At the r²SCAN level, orthorhombic Zr-Co-In compound Zr6Co2In (Immm) shows a plasma frequency ωp of 1.64 eV, an rms band velocity at the Fermi level of 1.67 ×10⁵ m/s, an electrical resistivity times electron MFP of 33.1 ×10⁻¹⁶ Ω m², a lowest free-carrier plasma energy of 1.56 eV, a maximum plasma frequency of 1.70 eV and a ρ × λ (best axis) of 31.3 ×10⁻¹⁶ Ω m².